Calculated properties

HfN (Fm-3m), Si migration by the vacancy mechanism, on N's site, paired with a vacancy of N
functional: r2SCAN
QB(Si, TS) from Bader charge analysis: -1.28 e
transition-state silicon magnetic moment: 0.0 Bohr magnetons
saddle-point relaxation volume: 16.7 Å^3
nearest silicon-hafnium distance at the transition state: 2.21 Å

amorphous Al2O3 with F (rearranged, 5.4 HF adsorbed per nm²), removal of one surface atom as H2O(g), cell area 1.11 nm²
functional: RPBE//r2SCAN+rVV10
remark: not checked against measurements; a rebuilt layer, which a real surface needn't reach; an upper bound; one patch of a glass that a learned potential made
lowest-energy removal cost among the sites examined, any ligands taken off the surface: 0.63 eV

cubic rocksalt (B1) AlN with zinc and vanadium substituting 16.7% and 8.33% of the cations, respectively, fully relaxed Al36Zn8V4N48 supercell, one special quasi-random structure
functional: r2SCAN
remark: not checked against measurements
cell length a: 4.105 Å

O vacancy near the interface in HfO2/SiO2/Si(001), 1.1 Å into the amorphous HfO2 from interface 2, the first interface of SiO2 with HfO2, total charge 0, reaction: the O vacancy + H2 → 2 H on its cations
functional: HISS
remark: one path at one site in one model; the H2 is bound to the site; a doubtful saddle; no saddle lies above both ends; not checked against measurements
TS energy referenced to the separated reactants, neutral site and gas-phase H2: 0.84 eV

amorphous indium gallium zinc oxide with an atomic ratio of In:Ga:Zn = 5:1:6, O atom (bonded to 2 In and 1 Zn; to 2 In and 2 Zn without the defect; 3.82 Å from the defect) at interstitial H (charge +1; as a hydroxyl; nearest metals In at 2.5 Å, In at 2.7 Å, In at 2.7 Å, Zn at 2.8 Å and Zn at 3.0 Å)
functional: LAK on r2SCAN geometries
remark: such values missed their lab check; a learned potential made the glass
¹⁷O QCC (C_Q): 2.50 MHz

hcp Ru (P63/mmc), averaged over orientations, single crystal with fully diffuse surfaces
functional: r2SCAN with spin–orbit coupling + a Boltzmann size-effect model
remark: not checked against measurements
electrical resistivity at T = 295 K for a square cross-section interconnect line with 5 nm width: 16.4 μΩ-cm
electrical resistivity at T = 295 K for a square cross-section interconnect line with 10 nm width: 11.5 μΩ-cm
electrical resistivity at T = 295 K for a square cross-section interconnect line with 20 nm width: 8.98 μΩ-cm
electrical resistivity at T = 295 K for a square cross-section interconnect line with 50 nm width: 7.52 μΩ-cm

β-Si3N4(0001) surface with 6.0 NH2/nm² and 6.0 NH/nm², reaction N-SiH2I* + H → N-SiHI* + H2 (hydrogen abstraction by a radical; following N-H* + SiH2I2 → N-SiH2I* + HI; the grafted Si is bonded to one NH of the surface), simulation cell of area 1.50 nm²
functional: HSE06-D3(BJ)//r2SCAN+rVV10
remark: not checked against measurements; no other adsorption site was searched
reactant adsorption energy (negative if bound): -0.01 eV

CH3F* dissociation to CH3* + F* at the (111) surface of copper
functional: rev-vdW-DF2
remark: not checked against measurements
ΔE of reaction with adsorbates at infinite separation: -0.28 eV